First-principles data

Task: estimate the r²SCAN result for Nb4AuC2 (#63).
Answer: d_NN(Nb–C) 2.17 Å and d_NN(Nb–Au) 2.71 Å